monoclinic WGeSi (space group Cm), +3% uniaxial strain along [010] by AM05 -> density of states within about 0.2 eV of the Fermi level 0.147 states/eV per atom
BaPd2PAs (space group P4/mmm), +1% biaxial strain in the (001) plane by PBE -> volume 22.4 Å³/atom
rhombohedral dirhodium trioxide (Rh2O3) (space group R-3c), +2% biaxial strain in the (0001) plane by PBEsol -> hole mass (harmonic mean over directions) 1.891 m_e, energy relative to the unstrained cell 8.126 meV/atom, mean in-plane stress, positive in tension 6.325 GPa
orthorhombic TaNbMo2Ni12 (space group Pmm2), -1.5% biaxial strain in the (001) plane by PBEsol -> density of states within about 0.4 eV of the Fermi level 0.661 states/eV per atom
tetragonal Ba2ScTaO6 (space group P4/mmm) by PBEsol -> volume 13.8 Å³/atom
trigonal Ga4SeS3 (space group P3m1), +1.5% biaxial strain in the (0001) plane by GLLB-SC -> computed smallest direct gap 1.870 eV
monoclinic Cu2PbO2 (space group C2/c), -0.75% biaxial strain in the (010) plane by PBE (remark: doubtful) -> hole mass (harmonic mean over directions) 1.403 m_e
MgFe2O4 (space group Fd-3m) by AM05 (remark: not the ground state) -> computed band gap 0.00 eV
orthorhombic hafnium titanate (HfTiO4) (space group Pmn21), at 4 GPa by PBE -> volume 11.5 Å³/atom
cadmium diiodide (CdI2), 2D sheet, +2% biaxial strain in its plane by HSEsol -> electron affinity 3.62 eV
trigonal Zn6S3SeTe2 (space group P3m1), -0.8% biaxial strain in the (0001) plane by PBEsol (remark: doubtful: the gap is so narrow that the bands may be inverted) -> mean electron mass 0.11 m_e
MoReSe4, 2D sheet, -0.5% biaxial strain in its plane by r2SCAN -> work function 4.35 eV